First-principles data

formula, space group, system, functional, computed E_gap [eV]
Lu2Te3, Fddd, "(001) surface, 12.6 Å film", HSE06 hybrid DFT, 1.83